[AM05] hafnium tin oxide HfSnO4 (Pmma): hole mass (harmonic mean over directions) = 3.844 m_e
[DFT-PBE] Ge2Si (001) surface (Cmcm), 13.1 Å thick hydrogen-passivated film: ionization energy = 4.3 eV